Simulation summary

When Cu2Al2SeS3 in C2 is calculated with r2SCAN+rVV10, the mass per unit volume is 3.91 g/cm^3, the decomposition energy ΔEd (compound minus competing phases) is 5 meV/atom and the E_coh is 4.36 eV atom⁻¹.